DFT-r2SCAN gives zinc aluminate spinel ((001) plane strained biaxially by -0.5%) a calculated band-gap energy of 4.81 eV.